Calculated properties

r2SCAN ΔSCF on r2SCAN+rVV10 geometries predicts that an O atom (bonded to C and Si, and to Ir of the surface; one of 2 alike) of intact adsorbed Si(OEt)4 on bare Ir(111) surface (coverage 0.98 per nm²) (remark: its lab check passed, but had no case like this) has a core-level O 1s binding energy (from the Fermi level, calibrated to one measured line) of 532.25 eV.
PBEsol (partly with r2SCAN force constants) + T-matrix and Boltzmann transport predicts that F on O's site in monoclinic ZrO2 (P21/c) (threefold O site, charge +1, no free-carrier scattering, 1e20 defects/cm³) (remark: the same calculation in r2SCAN missed its lab check on dopants that give free carriers; the defect's scattering is probably a little low; the host's anharmonic force constants fit less well than usual) has a mean phonon-defect scattering rate (1.5 THz) of 0.20 ns⁻¹, a mean phonon-defect scattering rate (2 THz) of 0.62 ns⁻¹, a mean phonon-defect scattering rate (3 THz) of 5.0 ns⁻¹, a mean phonon-defect scattering rate (4 THz) of 23 ns⁻¹, a mean phonon-defect scattering rate (6 THz) of 46 ns⁻¹ and a mean phonon-defect scattering rate (8 THz) of 45 ns⁻¹.
ωB97X-D3(BJ) gives gaseous CoCp(CO)(N2)⁺ (doublet, cation of: carbonyl(cyclopentadienyl)(dinitrogen)cobalt) a shortest Co-C distance (center to ligand) of 1.867 Å, a longest Co-C distance (center to ligand) of 2.145 Å, a Co-N distance (center to ligand) of 1.936 Å, a C-Co-Cp angle of 126 degrees, a C-Co-N angle of 100 degrees and a Cp-Co-N angle of 129 degrees.
harmonic transition-state theory on rev-vdW-DF2 gives the surface reaction hfac(ads) + H2O(ads) → Hhfac(ads) + OH(ads) on Rh(111) (Hhfac: hexafluoroacetylacetone (enol), hfac: hexafluoroacetylacetonate) (remark: this method missed its lab check on barriers; the saddle is mainly another motion than the bond's breaking) a log10 of the forward rate constant in s⁻¹ (200 °C, per site at unit coverages) of 9.4, a log10 of the forward rate constant in s⁻¹ (300 °C, per site at unit coverages) of 9.6, a log10 of the forward rate constant in s⁻¹ (400 °C, per site at unit coverages) of 9.8 and a log10 of the backward rate constant in s⁻¹ (300 °C, per site at unit coverages) of 11.6.
transition-state theory on r2SCAN+rVV10 gives the etch step (*Ge)(*Si)(*SiCl)SiCl + HCl(g) → (*Si)(*SiCl)SiCl2 + *GeH (HCl breaking the Si-Ge back bond; Ge in place of one of the site's Si neighbours) on Si(100)-(2×1), with one Cl on each dimer atom (1.18 nm² cell) (remark: this method missed its lab check on barriers) a log10 of the rate of crossing the barrier in s⁻¹ (from the gas at 1 Torr, per free site, 25 °C) of -22.2, a log10 of the rate of crossing the barrier in s⁻¹ (from the gas at 1 Torr, per free site, 250 °C) of -11.5, a log10 of the rate of crossing the barrier in s⁻¹ (from the gas at 1 Torr, per free site, 600 °C) of -5.6, a log10 of the rate constant of crossing the barrier in s⁻¹ (from the adsorbed state, 25 °C) of -16.3 and a log10 of the rate constant of crossing the barrier in s⁻¹ (from the adsorbed state, 250 °C) of -4.7.
DD-PBE0 on HSE06 geometries gives a vacancy on the O sublattice next to an Al-for-Hf substitution (V_{O}–Al_{Hf}) in ordered Hf0.5Zr0.5O2 (Pc) (polar orthorhombic phase, Hf and Zr in alternate (001) planes, charge +2, spin 1/2, on the O site with 2 Hf and 2 Zr at a mean 2.19 Å, about C1 symmetry, nucleus: Al with 6 O at 1.91 to 1.96 Å, part of the defect, 1.94 Å from the atom with the most spin) (remark: the isotropic part lacks core polarization) an isotropic ²⁷Al hyperfine coupling a of -25.9 MHz and an axial ²⁷Al hyperfine coupling b (A∥ = a + 2b) of 0.96 MHz.
LC-ωPBE-D3(BJ)/SMD//B3LYP-D4 predicts that Ge-Sn bond oxidation in an aqueous medium with HO2⁻ as the oxidant (GeSn represented by a GeH2(OH)-SnH3 cluster) (3 further explicit waters, etchant at 1 mol/L, one-step oxidation) (remark: this method missed its lab check) has a Gibbs energy of the reactant complex relative to the separated reactants (25 °C) of 13.2 kJ/mol, a Gibbs energy of the transition state relative to the separated reactants (Ge-O forms, Sn-O forms, Ge-Sn breaks, O-O breaks and H transfer, 25 °C) of 92.7 kJ/mol and a Gibbs energy of the product complex relative to the separated reactants (25 °C) of -336.9 kJ/mol.
transition-state theory on PBE0-D3(BJ) predicts that the gas-phase reaction SiCl3(NiPr2) → SiHCl3 + iPrN=CMe2 (remark: not checked against measurements) has a log10 of the high-pressure rate constant in s⁻¹ (200 °C) of -16.2, a log10 of the high-pressure rate constant in s⁻¹ (300 °C) of -11.0 and a log10 of the high-pressure rate constant in s⁻¹ (400 °C) of -7.4.
r2SCAN+rVV10//rev-vdW-DF2 predicts that the reaction dmbd* → CH3C(CH)C(CH2)CH3* + H* on Ru(10-15) (dmbd: 2,3-dimethylbutadiene) (remark: not checked against measurements) has a reaction energy (each species adsorbed separately) of 0.10 eV.
r2SCAN ΔSCF gives interstitial O next to a S-for-O substitution (O_{i}–S_{O}) in low quartz (O2Si) (charge -2, atom: O with 2 Si at 1.59 to 1.74 Å, part of the defect) (remark: such values missed their lab check) a core-level O 1s binding-energy shift (relative to the perfect crystal) of -3.31 eV, an initial-state part of the O 1s shift (relative to the perfect crystal) of -3.07 eV and a final-state (screening) part of the O 1s shift (relative to the perfect crystal) of -0.24 eV.
LAK on r2SCAN geometries predicts that a Ga atom (bonded to 5 O; 3.96 Å from the defect) at an O vacancy (charge +2; the missing O was bonded to 3 Ga; nearest metals Ga at 2.3 Å, Ga at 2.4 Å, Ga at 2.7 Å, Ga at 3.0 Å and Ga at 3.3 Å) in amorphous form of Ga2O3 (remark: such values missed their lab check; a learned potential made the glass) has a quadrupole coupling C_Q of ⁷¹Ga of -21.6 MHz.
harmonic transition-state theory on r2SCAN+rVV10//rev-vdW-DF2 predicts that C6* (chain) → CCCCC* + C* on Al-terminated RuAl(100) (chain-C6: a chain of bare carbon atoms) (remark: the same calculation in rev-vdW-DF2 missed its lab check on barriers) has a log10 of the forward rate constant in s⁻¹ (200 °C) of -6.7, a log10 of the forward rate constant in s⁻¹ (300 °C) of -3.4, a log10 of the forward rate constant in s⁻¹ (400 °C) of -1.1 and a log10 of the backward rate constant in s⁻¹ (300 °C, per site at unit coverages) of 2.8.
PBEsol gives a Hf-for-Al substitution (Hf_{Al}) in Al3Sc (Pm-3m) (remark: not checked against measurements) a formation energy relative to that of Hf's most stable site (extreme Al-rich limit, where a native defect costs no energy) of 3.49 eV, a formation energy relative to that of Hf's most stable site (extreme Sc-rich limit, where a native defect costs no energy) of 0.11 eV and a formation energy relative to that of Hf's most stable site (chemical potentials midway between their two extremes) of 1.80 eV.
TASK predicts that an O vacancy near an interface of the Hf0.5Zr0.5O2/SiO2/Si(001) stack (4.7 Å into the amorphous Hf0.5Zr0.5O2 from interface 3, the second interface of SiO2 with Hf0.5Zr0.5O2, at a site bonded to 2 Hf + 1 Zr) (remark: one site in one model; a metastable level in HSE06; the glass itself may hold the carrier; includes a wider rearrangement of the stack; not converged with the cell's size; the same calculation in HSE06 missed its lab check) has a transition level above valence band of Si (+1/0) of 0.23 eV.
r2SCAN+rVV10 gives BuOH adsorbed on β-Si3N4(0001) with 6.0 F and 6.0 NH per nm² (coverage 0.67 per nm², intact) (remark: not checked against measurements) an adsorption energy (negative if bound) of -0.66 eV.
one-shot HSE06 on r2SCAN+rVV10 orbitals and geometries gives a t-HfO2 (101) slab in vacuum (P42/nmc, 5 cation layers) (indexed on a 3.6 × 3.6 × 5.2 Å cell, with 1 × (O replaced by 2 F) on each face per 45 Å² cell) (remark: not checked against measurements; it may have no barrier to the lower form; only metastable) a surface energy (mean of both faces, relative to the crystal and free HF and H2O at 0 K) of 0.31 J/m2, an energy relative to the bulk monoclinic (P21/c) phase and free HF and H2O at 0 K of 242.5 meV per cation, an energy change from the bare film (per O replaced by 2 F, taking up HF and giving off H2O, negative if favorable) of -2.486 eV and a change in ionisation energy from the bare film (from the bulk band edge, mean of both faces) of 0.77 eV.
r2SCAN+rVV10 gives the reaction O-H* + MoF6 → O-MoF5* + HF at a full inhibitor layer of ethanol (bound by EtOH + OH* → C2H5O* + H2O; 5.4 per nm²), less one molecule per cell, on a-Al2O3 with a surface OH coverage of 7.2 per nm² (1.11 nm² cell) (remark: one patch of a glass that a learned potential made; the slab has a lower form) a reacting H-F distance at the transition state of 1.13 Å, a reacting Mo-O distance at the transition state of 2.05 Å, a reacting O-H distance at the transition state of 1.21 Å and a reacting Mo-F distance at the transition state of 2.30 Å.
ωB97X-D3(BJ) gives gaseous Pt(C2H5)Cl2I(CO) a dipole moment of 5.00 D.
r2SCAN on r2SCAN+rVV10 geometries gives a surface F atom (bonded to 3 La; 0.2 Å below the surface's top heavy atom; one of 10 alike) of fluorinated hexagonal La2O3(0001), with 15.0 F per nm² (remark: one of several forms of this termination; the surface is metastable, as it has a lower form) a Bader charge of F (ground state) of -0.80 e and a range of the initial-state F 1s shifts over the like atoms (highest less lowest) of 0.91 eV.
r2SCAN-D4//PBE0-D3(BJ) gives the gas-phase reaction Mo(NEt2)4 → Mo(NHEt)(NEt2)3 + C2H4 (remark: not checked against measurements) a reaction enthalpy at 298 K of 84.1 kJ/mol.
r2SCAN-D4//ωB97X-D3(BJ) gives the reaction TiCl4(AsH3)(g) → TiCl4(g) + AsH3(g) (remark: not checked against measurements) a bond dissociation energy at 0 K of 0.02 eV.
rev-vdW-DF2//r2SCAN+rVV10 predicts that tricarbonyl(2,3-dimethylbutadiene)ruthenium adsorbed on a full inhibitor layer of 3-hexyne (bound by hexyne → C6H9* + ½ H2; 2.7 per nm²) on bare Cu(111) (1.48 nm² cell) (remark: not checked against measurements) has a molecular adsorption energy (negative if bound) of -0.52 eV.
optB88-vdW//rev-vdW-DF2 predicts that the elementary step SiClF* → SiF* + Cl* over the silicon-terminated (021) facet of C49-phase TiSi2 (axis convention a < c < b) (remark: not checked against measurements) has a reaction energy (each species adsorbed separately) of -0.48 eV.
LDA predicts that Ga/La co-substituted wurtzite AlN with cation-site fractions of 8.33% Ga and 8.33% La (stress-free, one quasi-random Al40Ga4La4N48 cell) (remark: the same calculation in r2SCAN+rVV10 missed its lab check) has an electromechanical coupling kt² of 7.5 %.
LAK on r2SCAN geometries gives an O atom (bonded to 1 In and 3 Ga; 3.66 Å from the defect) at an O vacancy (charge 0; the missing O was bonded to 1 In, 1 Ga and 2 Zn; nearest metals Zn at 2.1 Å, Ga at 2.2 Å, In at 2.3 Å, Zn at 2.4 Å and Zn at 3.0 Å) in amorphous InGaZnO4 of low density (4.75 g/cm³) (remark: such values missed their lab check; a learned potential made the glass) a quadrupole coupling C_Q of ¹⁷O of 4.70 MHz.
RPBE//rev-vdW-DF2 gives Br(ads) on tetragonal MoSi2(112), Si-terminated (remark: the same calculation in rev-vdW-DF2 missed its lab check) an adsorption energy (negative if bound) of -2.89 eV and a formation energy (against HBr(g) and H2(g)) of -1.30 eV.
PBE0-D3(BJ)//ωB97X-D3(BJ) gives the gas-phase electron-impact dissociative ionization e + C2H3 → CH2⁺ + CH + 2e (parent molecule: vinyl radical) (remark: not checked against measurements) a thermochemical threshold energy at 0 K of 17.65 eV.
r2SCAN gives a freestanding 0.69-nm-thick (112)-oriented thin film of Al3Ti (I4/mmm) (D022 structure, 3 atomic layers, 300 K, current along [1-10]) (remark: not checked against measurements; magnetic here, unlike the bulk, perhaps spuriously; functionals differ widely on its moments) a ballistic conductance per width of 3.01 G₀/nm, a ballistic conductance per cross-sectional area of 0.341 ×10¹⁵ S/m², a ratio to the bulk's ballistic conductance per area of 0.690, a ratio to the bulk's conductivity (at the same constant relaxation time) of 0.412 and a share of the ballistic conductance in the majority spin channel of 34 %.
B2GP-PLYP-D3(BJ)//ωB97X-D3(BJ) gives gaseous Rh(dmae)2 (name: bis(2-dimethylaminoethoxo)rhodium) (remark: not checked against measurements) a vertical ionization energy of 6.51 eV, an adiabatic ionization energy of 6.16 eV, an adiabatic electron affinity of 0.41 eV and an anion vertical detachment energy of 0.73 eV.
r2SCAN+rVV10//rev-vdW-DF2 predicts that acetylacetonate ligand transfer to the Al/Ni-terminated NiAl(110) surface (Al(C2H5)(acac)* → Al(C2H5)* + acac*) (acac: acetylacetonate) (remark: this method puts whole depositions too far uphill) has a reaction energy (each species adsorbed separately) of 0.85 eV.
PBE0-D3(BJ)//ωB97X-D3(BJ) gives the reactant-side complex (gas-phase silylation, AlF3 + SiHCl3 → Al(SiCl3)F2 + HF) (singlet) (remark: not checked against measurements) an enthalpy at 298 K relative to the separated reactants of -48.6 kJ/mol.
B3LYP-D4/C-PCM with 12 explicit outer waters predicts that the SiO(C2H3NO2)(OH)2²⁻ ion in water solution (tetrahedral, singlet, ligand bound by 1 O on N; ligand, in any protonation state: acetohydroxamate) has a mean bond length from Si to the ligand's O on N of 1.679 Å, a mean bond length from Si to oxo of 1.586 Å, a mean bond length from Si to hydroxide of 1.652 Å, a number of hydrogen bonds donated to the outer waters of 1 and a number of hydrogen bonds accepted from the outer waters of 9.